First-principles data

ordered Cs$_{0.5}$Rb$_{0.5}$BrCl$_2$ in R$\bar{3}$m, 2/2 superlattice / SevenNet-l3i5 (machine-learned potential) / ΔH$_f$ -1.13 eV atom⁻¹
Fe3Pd4Ni in I4/mmm / mBEEF / magnetization M 1.47 μB per atom
Pb$_2$Ir in Fm$\bar{3}$m / rSCAN / reflectivity at 589 nm 68.20 % / refractive index at 589 nm 2.915 / imaginary part of the refractive index at 589 nm 4.619 / refractive index at 193 nm 1.348 / imaginary part of the refractive index at 193 nm 2.193
CsCl-type MnNi / DFT-r2SCAN / compression modulus 151 GPa
ordered KTa$_{0.5}$Nb$_{0.5}$O$_3$ in R3m, 2/2 superlattice / DFT-PBEsol / optical absorption threshold at 10 per micron 2.878 eV / reflectivity at 589 nm 20.58 % / refractive index at 589 nm 2.661 / imaginary part of the refractive index at 589 nm 0.000 / refractive index at 193 nm 1.065 / imaginary part of the refractive index at 193 nm 0.740; vs expt.: KTa0.5Nb0.5O3 (alloy): refractive index = 2.275 (film, at 488 nm)
Ir$_5$Mn in Cmmm / PBEsol+DMFT / maximum long-time d-shell magnetic moment in the paramagnetic phase 1.661 μB / maximum instantaneous local moment of a d shell 2.588 μB / effective mass enhancement 1.942
CuRbC$_2$ in P4/mmm / N12-SX / optical absorption threshold at 10 per micron 3.131 eV / reflectivity at 589 nm 11.14 % / refractive index at 589 nm 2.002 / imaginary part of the refractive index at 589 nm 0.000 / refractive index at 193 nm 1.247 / imaginary part of the refractive index at 193 nm 0.393
Ca2Pb4Te3Se3 in Pmmm, 1 + 1 superlattice / SevenNet-0 (machine-learned potential) / ΔH$_f$ -0.91 eV atom⁻¹